## ordered Zr$_2$In$_{0.5}$Al$_{0.5}$C [P-6m2, No. 187]
r2SCAN results
absolute value of eQV_zz/h at the aluminum nucleus: 19.2 MHz
highest zero-field quadrupole resonance frequency of the Al nuclei: 5.77 MHz
EFG tensor eigenvalue V$_{zz}$ for C: 0.23 ×10²¹ V/m²
η of the EFG at C: 0.00

## intermetallic Pd$_2$Au$_2$Zn$_3$ [C2/m, No. 12]
r2SCAN results
plasma frequency ω$_p$: 6.73 eV
square root of the mean-square Fermi velocity: 10.8 ×10⁵ m/s
ρ·λ: 12.3 ×10⁻¹⁶ Ω m²
minimum plasma energy ħω_p: 6.20 eV
ħω_p (max): 7.67 eV
best-axis ρλ: 9.38 ×10⁻¹⁶ Ω m²

## Ca2LaAg9 [R-3m]
r2SCAN results
lightness (L*): 89
CIE a*: -2
CIELAB b* (+ yellow, − blue): 11
chroma in the CIE L*a*b* colour space: 12

## intermetallic VCrPt$_2$ [P4/mmm, No. 123]
r2SCAN results
⟨ε$_2$^inter⟩ (800–2500 nm): 33

## intermetallic Sr$_2$RhPt$_3$Zn$_4$ [P-4m2, No. 115]
r2SCAN results
cell volume per atom: 19.3 Å^3/atom

## C$_{12}$H$_8$O$_{10}$P$_2$W$_2$ [P-1, No. 2]
r2SCAN+rVV10 results
single-crystal elastic constant C45: -2.1 GPa
single-crystal elastic constant C46: 2.1 GPa
single-crystal elastic constant C56: -0.4 GPa

## yttrium rhodium phosphide YRh$_5$P$_2$ [Immm, No. 71]
r2SCAN results
mean net atomic charge of Y from Bader analysis: 1.84 e
mean net atomic charge of Rh from Bader analysis: -0.31 e
mean net atomic charge of P from Bader analysis: -0.13 e

## niobium molybdenum silicide NbMoSi [P-62m, No. 189]
r2SCAN results
remark: metallic, and in good metals electrons carry most of the heat
Wiedemann–Franz electronic thermal conductivity at room temperature: 11 W m-1 K-1
K/μ: 1.89
longitudinal acoustic velocity: 7.08 km s⁻¹
transverse wave speed c$_T$: 3.94 km s⁻¹
average elastic wave velocity v$_m$: 4.39 km s⁻¹
Debye temperature: 526 K
amorphous limit of the lattice thermal conductivity: 1.3 W m-1 K-1

## Ni2GeSi [Pmc21]
r2SCAN results
G-modulus: 80.6 GPa
Young's modulus E: 208 GPa
lateral contraction ratio ν: 0.29
crystallographic density D$_x$: 7.19 g/cm^3
K: 163 GPa
universal elastic anisotropy (A$_U$): 1.5

## Ra$_2$PI [R-3m, No. 166]
r2SCAN+rVV10 results
n-type DOS effective mass: 1.1 m0
300 K effective density of conduction-band states N$_C$: 3e+19 per cm³
CB1–CB2 separation: 1.74 eV
m$_h$*: 6.3 m0
hole DOS effective mass: 12 m0
VB effective density of states at room temperature: 1.1e+21 per cm³

## C$_4$H$_{24}$B$_2$MgN$_4$ [P2$_1$2$_1$2, No. 18]
r2SCAN+rVV10 results
single-crystal elastic constant C44: 4.9 GPa
single-crystal elastic constant C55: 8.2 GPa
single-crystal elastic constant C66: 5.8 GPa

## C$_3$H$_6$BrLiN$_2$ [P2$_1$/c, No. 14]
r2SCAN+rVV10 results
m$_n$* at 30° to the bc-plane normal: 2.7 m0
electron effective mass along [010]: 3.8 m0
electron effective mass along an axis tilted 6 degrees from [10−1]: 4.8 m0